Calculated properties

compound	symmetry	case	theory	remark	result
monoclinic ZrO2	P21/c	Hf on Zr's site next to interstitial O	HSE06	-	metastable transition level ε(-1/-2) measured from the VBM 2.04 eV; metastable transition level ε(-1/-2) measured down from the CBM 3.17 eV
B1 MgO	-	nitrogen atom occupying an oxygen lattice site complexed with a lithium atom occupying a magnesium lattice site	HSE06	-	metastable transition level ε(+3/+2) measured from the VBM 1.28 eV; metastable transition level ε(+3/+2) measured down from the CBM 5.26 eV; metastable transition level ε(+2/+1) measured from the VBM 1.59 eV; metastable transition level ε(+2/+1) measured down from the CBM 4.96 eV; metastable transition level ε(+1/0) measured from the VBM 0.88 eV; metastable transition level ε(+1/0) measured down from the CBM 5.66 eV
monoclinic HfO2	P21/c	sulfur atom occupying an oxygen lattice site complexed with a sulfur atom occupying an oxygen lattice site	r2SCAN	a level of S_O–S_O may be missing	metastable transition level ε(+5/+4) measured from the VBM 0.11 eV; metastable transition level ε(+4/+3) measured from the VBM 1.21 eV; metastable transition level ε(+3/+2) measured from the VBM 0.15 eV; metastable transition level ε(+2/+1) measured from the VBM 1.84 eV; metastable transition level ε(+1/0) measured from the VBM 1.60 eV
corundum (Al2O3)	-	interstitial hydrogen atom complexed with a magnesium atom occupying an aluminum lattice site	HSE06	-	metastable transition level ε(+2/+1) measured from the VBM 0.48 eV; metastable transition level ε(+2/+1) measured down from the CBM 7.63 eV; metastable transition level ε(+1/0) measured from the VBM 0.34 eV; metastable transition level ε(+1/0) measured down from the CBM 7.76 eV; metastable transition level ε(0/-1) measured from the VBM 6.71 eV; metastable transition level ε(0/-1) measured down from the CBM 1.40 eV